Relaxed structures from a DFT study of Mg on Zn's site at the intrinsic stacking fault on (111) in ZnS (F-43m)

They can include metastable forms and reference structures, such as a clean host or a free molecule. Learned potentials proposed many of the starting structures, and made any amorphous part.

A guest at one site (MgS96Zn95), relaxed in r2SCAN:
192
Lattice="11.4345 -6.6017 0 0 13.2034 0 0 0 24.9151" pbc="T T T"
S 5.717 -3.301 2.321
S 9.53 -3.302 2.324
S 0 0 2.324
S 3.812 0 2.324
S 7.623 0 2.321
S 1.906 3.301 2.324
S 5.716 3.3 2.324
S 9.529 3.301 2.321
S 0 6.601 2.321
S 3.812 6.601 2.321
S 7.623 6.602 2.321
S 1.906 9.904 2.324
Zn 7.623 -4.401 3.097
Zn 1.906 -1.099 3.102
Zn 5.718 -1.101 3.099
Zn 9.528 -1.1 3.097
Zn 0.001 2.2 3.102
Zn 3.811 2.2 3.102
Zn 7.624 2.201 3.097
Zn 1.906 5.502 3.099
Zn 5.718 5.502 3.097
Zn 9.529 5.501 3.099
Zn 0 8.802 3.097
Zn 3.811 8.802 3.097
S 7.621 -4.399 5.43
S 1.906 -1.099 5.436
S 5.717 -1.1 5.432
S 9.526 -1.1 5.43
S 0.001 2.2 5.436
S 3.81 2.2 5.436
S 7.625 2.202 5.43
S 1.906 5.501 5.432
S 5.72 5.502 5.43
S 9.529 5.502 5.432
S 0.001 8.8 5.43
S 3.811 8.8 5.43
Zn 9.526 -5.5 6.205
Zn 7.622 -2.2 6.211
Zn 11.432 -2.199 6.205
Zn 1.906 1.1 6.22
Zn 5.72 1.102 6.205
Zn 9.529 1.1 6.208
Zn 3.815 4.403 6.205
Zn 7.624 4.402 6.211
Zn 1.906 7.701 6.211
Zn 5.717 7.702 6.208
Zn 0 10.999 6.205
Zn 3.811 10.999 6.205
S 9.521 -5.498 8.537
S 7.622 -2.2 8.545
S 11.427 -2.196 8.537
S 5.725 1.104 8.537
S 9.529 1.1 8.541
S 3.819 4.406 8.538
S 7.624 4.401 8.545
S 1.906 7.701 8.545
S 5.717 7.702 8.541
S 0 10.994 8.538
S 3.812 10.994 8.538
S 1.906 1.1 8.558
Zn 9.528 -3.3 9.329
Zn 3.828 -0.01 9.31
Zn 7.626 0 9.326
Zn 11.433 0.002 9.326
Zn 1.906 3.32 9.31
Zn 5.718 3.301 9.329
Zn 9.527 3.299 9.326
Zn 3.813 6.604 9.326
Zn 7.62 6.601 9.326
Zn 11.418 6.592 9.31
Zn 1.906 9.901 9.329
Zn 5.719 9.9 9.326
S 3.883 -0.041 11.64
S 1.906 3.383 11.64
S 11.363 6.56 11.64
S 9.532 -3.303 11.668
S 7.639 -0.006 11.664
S 11.432 0.017 11.664
S 5.714 3.299 11.668
S 9.515 3.29 11.664
S 3.814 6.619 11.664
S 7.607 6.595 11.664
S 1.906 9.907 11.668
S 5.731 9.891 11.664
Mg 1.906 1.1 12.437
Zn 7.627 -2.203 12.452
Zn 11.425 -2.175 12.452
Zn 5.744 1.096 12.452
Zn 9.529 1.1 12.457
Zn 3.821 4.427 12.452
Zn 7.619 4.399 12.452
Zn 11.417 4.38 12.452
Zn 1.906 7.706 12.452
Zn 5.717 7.702 12.457
Zn 9.502 7.698 12.452
Zn 3.829 10.982 12.452
S 3.813 -2.202 14.791
S 7.624 -2.201 14.79
S 5.719 1.099 14.791
S 9.529 1.1 14.793
S 0 4.403 14.791
S 3.811 4.403 14.791
S 7.623 4.401 14.79
S 11.433 4.4 14.791
S 1.906 7.702 14.79
S 5.717 7.702 14.793
S 9.527 7.701 14.791
S 1.906 1.1 14.863
Zn 5.719 -3.301 15.572
Zn 9.529 -3.301 15.569
Zn 3.821 -0.006 15.59
Zn 7.624 -0.001 15.572
Zn 1.906 3.312 15.59
Zn 5.717 3.301 15.569
Zn 9.528 3.3 15.572
Zn 0.001 6.603 15.572
Zn 3.811 6.603 15.572
Zn 7.622 6.601 15.572
Zn 11.425 6.596 15.59
Zn 1.906 9.903 15.569
S 5.719 -3.301 17.905
S 9.53 -3.302 17.903
S 3.818 -0.004 17.92
S 7.625 -0.002 17.905
S 1.906 3.308 17.92
S 5.716 3.3 17.903
S 9.527 3.3 17.905
S 0.001 6.604 17.905
S 3.811 6.604 17.905
S 7.622 6.6 17.905
S 11.428 6.598 17.92
S 1.906 9.904 17.903
Zn 7.625 -4.403 18.681
Zn 1.906 -1.101 18.685
Zn 5.724 -1.104 18.69
Zn 9.531 -1.101 18.681
Zn 0 2.201 18.685
Zn 3.812 2.201 18.685
Zn 7.622 2.199 18.681
Zn 1.906 5.508 18.69
Zn 5.716 5.501 18.681
Zn 9.523 5.498 18.69
Zn 0 8.804 18.681
Zn 3.812 8.804 18.682
S 7.624 -4.402 21.016
S 1.906 -1.101 21.019
S 5.72 -1.102 21.022
S 9.53 -1.101 21.016
S 0 2.201 21.019
S 3.812 2.201 21.019
S 7.622 2.2 21.016
S 1.906 5.505 21.022
S 5.716 5.501 21.016
S 9.526 5.5 21.022
S 0 8.803 21.016
S 3.812 8.803 21.016
Zn 9.529 -5.502 21.795
Zn 3.812 -2.201 21.795
Zn 7.626 -2.202 21.795
Zn 1.906 1.1 21.795
Zn 5.718 1.1 21.795
Zn 9.529 1.1 21.792
Zn 0 4.401 21.795
Zn 3.811 4.401 21.795
Zn 7.62 4.399 21.795
Zn 1.906 7.705 21.795
Zn 5.717 7.702 21.792
Zn 0 11.003 21.795
S 9.529 -5.502 24.128
S 3.812 -2.2 24.128
S 7.625 -2.202 24.128
S 1.906 1.1 24.129
S 5.717 1.1 24.128
S 9.529 1.1 24.126
S 0 4.401 24.128
S 3.811 4.401 24.128
S 7.622 4.4 24.128
S 1.906 7.704 24.128
S 5.717 7.702 24.126
S 0 11.003 24.128
Zn 5.718 -3.301 24.903
Zn 9.53 -3.302 24.905
Zn 0 0 24.905
Zn 3.812 0 24.905
Zn 7.624 0 24.903
Zn 1.906 3.301 24.905
Zn 5.716 3.3 24.905
Zn 9.529 3.301 24.903
Zn 0 6.602 24.903
Zn 3.812 6.602 24.903
Zn 7.623 6.601 24.903
Zn 1.906 9.904 24.905

A guest at one site (MgS96Zn95), relaxed in r2SCAN:
192
Lattice="11.4345 -6.6017 0 0 13.2034 0 0 0 24.9151" pbc="T T T"
S 5.713 -3.298 2.318
S 9.529 -3.302 2.32
S 0 0 2.321
S 3.811 0.001 2.32
S 7.623 0 2.324
S 1.906 3.3 2.32
S 5.723 3.304 2.318
S 9.53 3.301 2.32
S 0 6.596 2.318
S 3.812 6.602 2.324
S 7.624 6.602 2.32
S 1.905 9.902 2.32
Zn 7.618 -4.398 3.089
Zn 1.906 -1.101 3.097
Zn 5.716 -1.099 3.099
Zn 9.529 -1.103 3.099
Zn 0 2.201 3.097
Zn 3.817 2.203 3.089
Zn 7.625 2.201 3.099
Zn 1.907 5.499 3.099
Zn 5.719 5.503 3.099
Zn 9.529 5.501 3.098
Zn 0 8.796 3.089
Zn 3.81 8.803 3.099
S 7.611 -4.394 5.419
S 1.905 -1.1 5.431
S 5.714 -1.098 5.434
S 9.529 -1.105 5.434
S 0 2.199 5.431
S 3.825 2.208 5.419
S 7.628 2.202 5.434
S 1.907 5.496 5.434
S 5.722 5.504 5.434
S 9.53 5.502 5.432
S 0 8.787 5.419
S 3.807 8.804 5.434
Zn 9.513 -5.493 6.191
Zn 3.809 -2.199 6.214
Zn 7.619 -2.199 6.209
Zn 1.922 1.109 6.191
Zn 5.722 1.103 6.21
Zn 9.529 1.095 6.209
Zn 0 4.398 6.214
Zn 3.816 4.403 6.21
Zn 7.626 4.402 6.214
Zn 1.906 7.697 6.209
Zn 5.714 7.705 6.21
Zn 0 10.985 6.191
S 9.463 -5.463 8.518
S 3.808 -2.199 8.55
S 7.61 -2.191 8.544
S 1.972 1.138 8.518
S 5.733 1.107 8.544
S 9.528 1.083 8.544
S 0 4.397 8.55
S 3.825 4.411 8.544
S 7.627 4.403 8.55
S 1.908 7.685 8.544
S 5.702 7.709 8.544
S 0 10.926 8.518
Zn 5.713 -3.298 9.332
Zn 9.512 -3.282 9.329
Mg 0 0 9.332
Zn 3.837 0.005 9.329
Zn 7.623 0 9.333
Zn 1.923 3.32 9.329
Zn 5.722 3.303 9.332
Zn 9.521 3.276 9.329
Zn 0 6.596 9.332
Zn 3.812 6.601 9.333
Zn 7.598 6.607 9.329
Zn 1.914 9.878 9.329
S 5.717 -3.301 11.67
S 9.527 -3.3 11.669
S 3.813 0.001 11.669
S 7.623 0 11.67
S 1.908 3.301 11.669
S 5.718 3.301 11.67
S 9.529 3.299 11.669
S 0 6.601 11.67
S 3.812 6.602 11.67
S 7.622 6.603 11.669
S 1.906 9.901 11.669
S 0 0 11.751
Zn 9.517 -5.495 12.476
Zn 3.811 -2.2 12.454
Zn 7.623 -2.2 12.455
Zn 1.918 1.107 12.476
Zn 5.719 1.1 12.455
Zn 9.529 1.099 12.455
Zn 0 4.4 12.454
Zn 3.813 4.402 12.455
Zn 7.624 4.401 12.454
Zn 1.906 7.701 12.455
Zn 5.717 7.702 12.455
Zn 0 10.989 12.476
S 9.523 -5.498 14.809
S 3.811 -2.2 14.792
S 7.623 -2.2 14.792
S 1.912 1.104 14.809
S 5.719 1.101 14.792
S 9.529 1.099 14.792
S 0 4.4 14.792
S 3.813 4.402 14.792
S 7.624 4.401 14.792
S 1.906 7.701 14.792
S 5.717 7.702 14.792
S 0 10.996 14.809
Zn 5.717 -3.301 15.57
Zn 9.528 -3.296 15.577
Zn 0 0 15.57
Zn 3.817 -0.002 15.577
Zn 7.623 0 15.571
Zn 1.907 3.306 15.577
Zn 5.718 3.301 15.57
Zn 9.526 3.297 15.577
Zn 0 6.601 15.57
Zn 3.812 6.602 15.571
Zn 7.619 6.6 15.577
Zn 1.91 9.899 15.577
S 5.718 -3.301 17.904
S 9.529 -3.299 17.909
S 0 0 17.906
S 3.814 -0.001 17.909
S 7.623 0 17.904
S 1.906 3.303 17.909
S 5.717 3.3 17.904
S 9.527 3.3 17.909
S 0 6.602 17.904
S 3.812 6.602 17.904
S 7.622 6.601 17.909
S 1.908 9.901 17.909
Zn 7.623 -4.401 18.682
Zn 1.906 -1.1 18.682
Zn 5.719 -1.102 18.683
Zn 9.529 -1.098 18.683
Zn 0 2.2 18.682
Zn 3.812 2.2 18.682
Zn 7.622 2.199 18.683
Zn 1.906 5.503 18.683
Zn 5.716 5.5 18.683
Zn 9.53 5.501 18.682
Zn 0 8.802 18.682
Zn 3.814 8.801 18.683
S 7.623 -4.401 21.016
S 1.906 -1.1 21.015
S 5.718 -1.101 21.016
S 9.529 -1.1 21.016
S 0 2.2 21.015
S 3.812 2.2 21.016
S 7.623 2.2 21.016
S 1.906 5.502 21.016
S 5.717 5.501 21.016
S 9.529 5.501 21.015
S 0 8.802 21.016
S 3.813 8.802 21.016
Zn 9.529 -5.502 21.792
Zn 3.812 -2.201 21.791
Zn 7.624 -2.201 21.793
Zn 1.906 1.1 21.792
Zn 5.717 1.1 21.793
Zn 9.529 1.101 21.793
Zn 0 4.401 21.791
Zn 3.811 4.401 21.793
Zn 7.624 4.401 21.791
Zn 1.906 7.702 21.793
Zn 5.718 7.701 21.793
Zn 0 11.003 21.792
S 9.529 -5.502 24.125
S 3.811 -2.2 24.124
S 7.623 -2.2 24.126
S 1.906 1.1 24.125
S 5.718 1.1 24.126
S 9.529 1.1 24.126
S 0 4.4 24.124
S 3.812 4.401 24.127
S 7.624 4.402 24.124
S 1.906 7.702 24.126
S 5.717 7.702 24.126
S 0 11.003 24.125
Zn 5.716 -3.3 24.9
Zn 9.529 -3.301 24.901
Zn 0 0 24.903
Zn 3.812 0 24.901
Zn 7.623 0 24.905
Zn 1.906 3.301 24.901
Zn 5.719 3.302 24.9
Zn 9.529 3.301 24.901
Zn 0 6.6 24.9
Zn 3.812 6.602 24.905
Zn 7.624 6.601 24.901
Zn 1.906 9.903 24.901

A guest at one site (MgS96Zn95), relaxed in r2SCAN:
192
Lattice="11.4345 -6.6017 0 0 13.2034 0 0 0 24.9151" pbc="T T T"
S 5.719 -3.302 2.325
S 9.53 -3.301 2.326
S 0 0 2.326
S 3.812 0 2.326
S 7.623 0 2.322
S 1.906 3.301 2.326
S 5.716 3.3 2.325
S 9.529 3.301 2.326
S 0 6.604 2.325
S 3.812 6.602 2.322
S 7.624 6.601 2.326
S 1.906 9.903 2.326
Zn 7.625 -4.402 3.103
Zn 1.906 -1.1 3.103
Zn 5.718 -1.101 3.1
Zn 9.529 -1.1 3.1
Zn 0 2.2 3.103
Zn 3.811 2.2 3.103
Zn 7.623 2.2 3.1
Zn 1.906 5.502 3.1
Zn 5.717 5.501 3.1
Zn 9.529 5.501 3.103
Zn 0 8.804 3.103
Zn 3.812 8.802 3.1
S 7.625 -4.402 5.436
S 1.906 -1.1 5.436
S 5.718 -1.1 5.433
S 9.529 -1.1 5.433
S 0 2.2 5.436
S 3.811 2.2 5.436
S 7.624 2.2 5.433
S 1.907 5.501 5.433
S 5.717 5.502 5.433
S 9.529 5.501 5.436
S 0 8.804 5.436
S 3.812 8.802 5.433
Zn 9.53 -5.502 6.215
Zn 3.813 -2.201 6.209
Zn 7.623 -2.201 6.21
Zn 1.905 1.1 6.215
Zn 5.718 1.1 6.21
Zn 9.529 1.1 6.21
Zn 0 4.402 6.209
Zn 3.812 4.401 6.21
Zn 7.623 4.4 6.209
Zn 1.906 7.701 6.21
Zn 5.717 7.702 6.21
Zn 0 11.004 6.215
S 9.53 -5.502 8.549
S 3.813 -2.202 8.541
S 7.622 -2.2 8.543
S 1.905 1.1 8.549
S 5.719 1.101 8.543
S 9.529 1.099 8.543
S 0 4.403 8.541
S 3.813 4.402 8.543
S 7.622 4.4 8.541
S 1.906 7.7 8.543
S 5.716 7.703 8.543
S 0 11.004 8.549
Zn 5.718 -3.301 9.327
Zn 9.529 -3.298 9.322
Zn 0 0 9.337
Zn 3.815 -0.002 9.322
Zn 7.623 0 9.325
Zn 1.906 3.304 9.322
Zn 5.717 3.301 9.327
Zn 9.526 3.299 9.322
Zn 0 6.602 9.327
Zn 3.812 6.601 9.325
Zn 7.62 6.6 9.322
Zn 1.909 9.9 9.322
S 5.719 -3.302 11.665
S 9.529 -3.292 11.658
S 0 0 11.679
S 3.82 -0.005 11.658
S 7.623 0 11.662
S 1.906 3.31 11.658
S 5.716 3.3 11.665
S 9.521 3.296 11.658
S 0 6.603 11.665
S 3.812 6.601 11.662
S 7.616 6.597 11.658
S 1.914 9.898 11.658
Zn 9.513 -5.492 12.432
Zn 7.622 -2.199 12.449
Zn 1.923 1.11 12.432
Zn 5.72 1.1 12.449
Zn 9.528 1.098 12.449
Zn 3.813 4.403 12.449
Zn 1.907 7.7 12.449
Zn 5.715 7.701 12.449
Zn 0 10.983 12.432
Zn 3.814 -2.202 12.45
Zn 0 4.403 12.45
Zn 7.622 4.4 12.45
S 9.457 -5.46 14.761
S 3.81 -2.2 14.789
S 7.611 -2.19 14.786
S 1.978 1.142 14.761
S 5.733 1.106 14.786
S 9.526 1.084 14.786
S 0 4.398 14.789
S 3.825 4.412 14.786
S 7.626 4.402 14.789
S 1.909 7.685 14.786
S 5.702 7.707 14.786
S 0 10.92 14.761
Zn 5.715 -3.299 15.569
Zn 9.514 -3.279 15.569
Mg 0 0 15.552
Zn 3.838 0.002 15.569
Zn 7.623 0 15.574
Zn 1.921 3.322 15.569
Zn 5.721 3.302 15.569
Zn 9.518 3.277 15.569
Zn 0.001 6.598 15.569
Zn 3.812 6.601 15.574
Zn 7.597 6.604 15.569
Zn 1.918 9.878 15.569
S 5.718 -3.301 17.903
S 9.53 -3.299 17.904
S 3.814 -0.002 17.904
S 7.624 0 17.907
S 1.905 3.303 17.904
S 5.717 3.3 17.903
S 9.527 3.3 17.904
S 0.001 6.602 17.903
S 3.812 6.601 17.907
S 7.622 6.6 17.904
S 1.909 9.902 17.904
S 0 0 17.975
Zn 7.625 -4.402 18.68
Zn 1.915 -1.106 18.703
Zn 5.719 -1.102 18.684
Zn 9.53 -1.099 18.684
Zn 0.001 2.211 18.703
Zn 3.811 2.2 18.68
Zn 7.622 2.2 18.684
Zn 1.906 5.503 18.684
Zn 5.717 5.5 18.684
Zn 9.52 5.496 18.703
Zn 0.001 8.803 18.68
Zn 3.814 8.802 18.684
S 7.625 -4.402 21.015
S 1.913 -1.104 21.033
S 5.719 -1.102 21.018
S 9.53 -1.098 21.018
S 0.001 2.208 21.033
S 3.811 2.2 21.015
S 7.622 2.2 21.018
S 1.906 5.503 21.018
S 5.716 5.5 21.018
S 9.523 5.497 21.033
S 0.001 8.803 21.015
S 3.814 8.802 21.018
Zn 9.529 -5.501 21.798
Zn 3.818 -2.204 21.803
Zn 7.626 -2.201 21.794
Zn 1.907 1.1 21.798
Zn 5.716 1.099 21.794
Zn 9.529 1.102 21.794
Zn 0.001 4.408 21.802
Zn 3.81 4.4 21.794
Zn 7.617 4.397 21.802
Zn 1.907 7.704 21.794
Zn 5.719 7.701 21.794
Zn 0.001 11.002 21.798
S 9.529 -5.501 24.132
S 3.815 -2.202 24.134
S 7.625 -2.201 24.128
S 1.907 1.1 24.132
S 5.717 1.099 24.128
S 9.529 1.101 24.128
S 0.001 4.404 24.134
S 3.811 4.4 24.128
S 7.621 4.399 24.134
S 1.906 7.703 24.128
S 5.719 7.701 24.128
S 0 11.002 24.132
Zn 5.721 -3.303 24.907
Zn 9.53 -3.301 24.907
Zn 0.001 0 24.907
Zn 3.812 -0.001 24.907
Zn 7.624 0 24.903
Zn 1.906 3.301 24.907
Zn 5.715 3.299 24.907
Zn 9.529 3.301 24.907
Zn 0.001 6.605 24.907
Zn 3.812 6.602 24.903
Zn 7.623 6.601 24.907
Zn 1.907 9.902 24.907

A guest at one site (MgS96Zn95), relaxed in r2SCAN:
192
Lattice="11.4345 -6.6017 0 0 13.2034 0 0 0 24.9151" pbc="T T T"
S 5.713 -3.298 2.321
S 9.516 -3.293 2.307
S 0.001 0.001 2.319
S 3.81 0.001 2.319
S 7.619 0.003 2.321
S 1.906 3.3 2.319
S 5.73 3.309 2.307
S 9.533 3.303 2.321
S -0.001 6.598 2.321
S 3.812 6.598 2.321
S 7.627 6.605 2.321
S 1.906 9.888 2.307
Zn 7.619 -4.398 3.098
Zn 11.419 -4.391 3.078
Zn 5.715 -1.098 3.101
Zn 9.525 -1.098 3.098
Zn 3.827 2.21 3.079
Zn 7.627 2.204 3.098
Zn 1.906 5.499 3.101
Zn 5.721 5.504 3.098
Zn 9.531 5.503 3.101
Zn 0 8.798 3.098
Zn 3.811 8.798 3.098
Zn 1.906 12.085 3.079
S 7.608 -4.394 5.432
S 11.368 -4.362 5.406
S 5.714 -1.098 5.437
S 9.516 -1.09 5.432
S 3.878 2.239 5.406
S 7.637 2.208 5.432
S 11.433 2.185 5.432
S 1.906 5.499 5.437
S 5.73 5.511 5.432
S 9.532 5.504 5.437
S 3.813 8.787 5.432
S 1.906 12.027 5.406
Zn 7.619 -2.198 6.215
Zn 11.419 -2.18 6.212
Mg 1.905 1.101 6.213
Zn 5.742 1.104 6.213
Zn 9.529 1.101 6.216
Zn 3.827 4.421 6.212
Zn 7.627 4.404 6.215
Zn 11.425 4.379 6.212
Zn 1.906 7.698 6.215
Zn 5.717 7.703 6.217
Zn 9.504 7.706 6.212
Zn 3.821 10.981 6.212
S 9.528 -5.502 8.549
S 3.813 -2.2 8.549
S 7.623 -2.2 8.549
S 5.718 1.1 8.549
S 0.001 4.403 8.549
S 3.811 4.403 8.549
S 7.623 4.402 8.549
S 11.433 4.401 8.549
S 1.906 7.703 8.55
S 1.906 1.101 8.63
S 9.529 1.101 8.55
S 5.717 7.703 8.55
Zn 5.718 -3.301 9.333
Zn 9.53 -3.301 9.332
Zn 7.624 0 9.333
Zn 5.717 3.301 9.332
Zn 9.528 3.301 9.333
Zn 0 6.603 9.333
Zn 3.812 6.603 9.333
Zn 7.622 6.602 9.333
Zn 1.906 9.904 9.332
Zn 3.823 -0.006 9.355
Zn 1.906 3.315 9.355
Zn 11.423 6.596 9.355
S 5.718 -3.301 11.671
S 9.53 -3.301 11.67
S 3.818 -0.003 11.688
S 7.624 0 11.671
S 1.906 3.309 11.688
S 5.717 3.301 11.671
S 9.528 3.301 11.671
S 0 6.603 11.671
S 3.812 6.603 11.671
S 7.622 6.602 11.671
S 11.428 6.599 11.688
S 1.906 9.904 11.671
Zn 9.524 -5.499 12.46
Zn 7.624 -2.201 12.454
Zn 11.431 -2.197 12.46
Zn 1.906 1.101 12.454
Zn 5.723 1.102 12.461
Zn 9.529 1.101 12.454
Zn 3.816 4.405 12.46
Zn 7.623 4.401 12.454
Zn 1.906 7.703 12.454
Zn 5.718 7.702 12.454
Zn -0.001 10.998 12.461
Zn 3.813 10.998 12.461
S 9.527 -5.5 14.796
S 7.623 -2.2 14.791
S 11.433 -2.199 14.796
S 1.906 1.101 14.793
S 5.719 1.102 14.796
S 9.529 1.101 14.791
S 3.814 4.402 14.796
S 7.624 4.402 14.791
S 1.906 7.702 14.792
S 5.718 7.702 14.791
S 0 11.001 14.796
S 3.812 11.001 14.796
Zn 5.718 -3.302 15.571
Zn 9.527 -3.3 15.573
Zn 0 0 15.57
Zn 3.812 0 15.57
Zn 7.625 0 15.571
Zn 1.906 3.301 15.57
Zn 5.719 3.302 15.573
Zn 9.528 3.3 15.571
Zn 0 6.603 15.571
Zn 3.812 6.603 15.571
Zn 7.622 6.602 15.571
Zn 1.906 9.901 15.573
S 5.718 -3.301 17.904
S 9.528 -3.3 17.905
S 0 0 17.903
S 3.812 0 17.903
S 7.624 0 17.904
S 1.906 3.301 17.903
S 5.718 3.301 17.906
S 9.529 3.301 17.904
S 0 6.603 17.904
S 3.812 6.603 17.904
S 7.623 6.602 17.904
S 1.906 9.902 17.906
Zn 7.623 -4.401 18.681
Zn 1.906 -1.1 18.68
Zn 5.717 -1.1 18.678
Zn 9.529 -1.1 18.681
Zn 0.001 2.201 18.68
Zn 3.811 2.201 18.68
Zn 7.623 2.2 18.681
Zn 1.906 5.501 18.678
Zn 5.717 5.502 18.681
Zn 9.529 5.502 18.678
Zn 0 8.803 18.681
Zn 3.812 8.803 18.681
S 7.623 -4.401 21.015
S 1.906 -1.1 21.013
S 5.716 -1.099 21.011
S 9.529 -1.1 21.014
S 0 2.201 21.013
S 3.811 2.201 21.013
S 7.624 2.201 21.015
S 1.906 5.5 21.011
S 5.718 5.502 21.015
S 9.53 5.502 21.011
S 0 8.802 21.015
S 3.812 8.802 21.015
Zn 9.529 -5.501 21.789
Zn 3.812 -2.2 21.789
Zn 7.621 -2.199 21.788
Zn 1.906 1.101 21.79
Zn 5.717 1.101 21.789
Zn 9.529 1.101 21.793
Zn 0 4.401 21.789
Zn 3.811 4.401 21.789
Zn 7.625 4.403 21.788
Zn 1.906 7.7 21.788
Zn 5.717 7.702 21.793
Zn 0 11.003 21.789
S 9.529 -5.5 24.122
S 3.811 -2.2 24.122
S 7.618 -2.197 24.121
S 1.906 1.101 24.124
S 5.717 1.101 24.122
S 9.529 1.101 24.127
S 0 4.401 24.122
S 3.812 4.401 24.122
S 7.628 4.405 24.121
S 1.906 7.696 24.121
S 5.717 7.702 24.127
S 0.001 11.003 24.122
Zn 5.715 -3.3 24.902
Zn 9.524 -3.297 24.891
Zn 0 0 24.9
Zn 3.812 0 24.9
Zn 7.622 0.002 24.902
Zn 1.906 3.302 24.9
Zn 5.723 3.304 24.892
Zn 9.531 3.302 24.902
Zn 0 6.6 24.902
Zn 3.812 6.6 24.902
Zn 7.625 6.604 24.902
Zn 1.906 9.897 24.892

A guest at one site (MgS96Zn95), relaxed in r2SCAN:
192
Lattice="11.4345 -6.6017 0 0 13.2034 0 0 0 24.9151" pbc="T T T"
Zn 3.824 -0.007 0.015
Zn 1.906 3.315 0.015
Zn 11.423 6.595 0.015
S 5.72 -3.301 2.326
S 9.53 -3.301 2.324
S 3.819 -0.004 2.344
S 7.625 -0.001 2.326
S 1.906 3.309 2.344
S 5.717 3.3 2.324
S 9.527 3.3 2.326
S 0.001 6.604 2.326
S 3.811 6.604 2.326
S 7.622 6.6 2.326
S 11.428 6.598 2.344
S 1.906 9.904 2.324
Zn 7.625 -4.402 3.102
Zn 1.906 -1.101 3.108
Zn 5.725 -1.104 3.112
Zn 9.531 -1.101 3.103
Zn -0.001 2.201 3.108
Zn 3.813 2.201 3.108
Zn 7.622 2.199 3.103
Zn 1.906 5.51 3.112
Zn 5.716 5.501 3.103
Zn 9.522 5.497 3.112
Zn 0 8.804 3.103
Zn 3.812 8.804 3.103
S 7.624 -4.402 5.437
S 1.906 -1.101 5.441
S 5.721 -1.102 5.444
S 9.53 -1.101 5.437
S 0 2.201 5.441
S 3.813 2.201 5.441
S 7.623 2.2 5.437
S 1.906 5.505 5.444
S 5.717 5.501 5.437
S 9.526 5.5 5.444
S 0 8.803 5.437
S 3.812 8.803 5.437
Zn 9.529 -5.502 6.216
Zn 3.813 -2.201 6.216
Zn 7.627 -2.202 6.217
Zn 1.906 1.1 6.216
Zn 5.718 1.1 6.216
Zn 9.529 1.1 6.212
Zn 0.001 4.402 6.216
Zn 3.812 4.402 6.216
Zn 7.62 4.399 6.217
Zn 1.906 7.706 6.217
Zn 5.718 7.702 6.212
Zn 0 11.003 6.216
S 9.529 -5.501 8.549
S 3.812 -2.201 8.549
S 7.625 -2.201 8.549
S 1.906 1.1 8.549
S 5.718 1.1 8.549
S 9.529 1.1 8.546
S 0 4.401 8.549
S 3.812 4.401 8.549
S 7.622 4.401 8.549
S 1.906 7.703 8.549
S 5.718 7.702 8.546
S 0 11.003 8.549
Zn 5.718 -3.302 9.329
Zn 9.53 -3.301 9.331
Zn 0 0 9.33
Zn 3.812 0 9.33
Zn 7.624 0 9.329
Zn 1.906 3.301 9.33
Zn 5.717 3.3 9.331
Zn 9.529 3.3 9.329
Zn 0 6.602 9.329
Zn 3.812 6.602 9.329
Zn 7.623 6.602 9.329
Zn 1.906 9.903 9.331
S 5.717 -3.302 11.666
S 9.529 -3.301 11.668
S 0.001 0 11.667
S 3.812 0 11.667
S 7.624 0.001 11.666
S 1.906 3.301 11.667
S 5.718 3.301 11.668
S 9.53 3.3 11.666
S -0.001 6.602 11.666
S 3.813 6.602 11.666
S 7.623 6.603 11.666
S 1.906 9.902 11.668
Zn 9.529 -5.502 12.449
Zn 3.812 -2.201 12.449
Zn 7.622 -2.2 12.447
Zn 5.718 1.1 12.449
Zn 0.001 4.401 12.449
Zn 3.812 4.401 12.449
Zn 7.625 4.402 12.447
Zn 1.906 7.7 12.447
Zn 0 11.003 12.449
Zn 1.906 1.1 12.45
Zn 9.529 1.1 12.451
Zn 5.718 7.702 12.451
S 9.53 -5.501 14.785
S 3.811 -2.201 14.786
S 7.618 -2.198 14.783
S 1.906 1.1 14.787
S 5.717 1.101 14.786
S 9.529 1.1 14.789
S 0 4.401 14.785
S 3.812 4.401 14.785
S 7.629 4.404 14.783
S 1.906 7.696 14.783
S 5.718 7.702 14.789
S 0.001 11.003 14.786
Zn 5.716 -3.3 15.566
Zn 9.524 -3.298 15.556
Zn 0 0 15.565
Zn 3.812 0 15.564
Zn 7.622 0.001 15.566
Zn 1.906 3.301 15.564
Zn 5.723 3.304 15.556
Zn 9.531 3.301 15.566
Zn 0 6.6 15.566
Zn 3.813 6.6 15.566
Zn 7.625 6.603 15.566
Zn 1.906 9.896 15.556
S 5.714 -3.299 17.9
S 9.516 -3.293 17.886
S 0.002 0.001 17.898
S 3.811 0.001 17.898
S 7.62 0.003 17.9
S 1.906 3.299 17.898
S 5.73 3.308 17.886
S 9.533 3.303 17.9
S 0 6.597 17.9
S 3.813 6.597 17.9
S 7.627 6.604 17.9
S 1.906 9.888 17.886
Zn 7.62 -4.399 18.676
Zn 11.419 -4.392 18.657
Zn 5.715 -1.099 18.679
Zn 9.525 -1.098 18.676
Zn 3.828 2.21 18.658
Zn 7.627 2.203 18.676
Zn 1.906 5.499 18.679
Zn 5.722 5.503 18.676
Zn 9.531 5.503 18.679
Zn 0.001 8.798 18.676
Zn 3.812 8.798 18.676
Zn 1.906 12.085 18.658
S 11.369 -4.363 20.985
S 5.715 -1.099 21.015
S 9.517 -1.091 21.011
S 3.878 2.239 20.985
S 7.638 2.207 21.011
S 11.433 2.185 21.011
S 1.906 5.499 21.015
S 5.73 5.511 21.011
S 9.532 5.503 21.015
S 3.814 8.787 21.011
S 7.609 8.809 21.011
S 1.906 12.027 20.985
Zn 7.62 -2.198 21.793
Zn 11.42 -2.181 21.791
Mg 1.906 1.1 21.793
Zn 5.742 1.104 21.791
Zn 9.529 1.101 21.796
Zn 3.827 4.421 21.791
Zn 7.627 4.403 21.793
Zn 11.425 4.378 21.791
Zn 1.906 7.698 21.793
Zn 5.718 7.702 21.796
Zn 9.505 7.705 21.791
Zn 3.821 10.98 21.791
S 3.814 -2.201 24.128
S 7.624 -2.201 24.127
S 5.719 1.099 24.128
S 9.529 1.1 24.129
S 0.001 4.403 24.128
S 3.811 4.403 24.128
S 7.623 4.401 24.127
S 11.433 4.401 24.128
S 1.906 7.703 24.128
S 5.718 7.702 24.129
S 9.528 7.7 24.128
S 1.906 1.1 24.211
Zn 5.719 -3.301 24.907
Zn 9.53 -3.301 24.905
Zn 7.624 -0.001 24.907
Zn 5.717 3.3 24.905
Zn 9.528 3.3 24.907
Zn 0.001 6.603 24.907
Zn 3.812 6.603 24.907
Zn 7.623 6.601 24.907
Zn 1.906 9.904 24.905
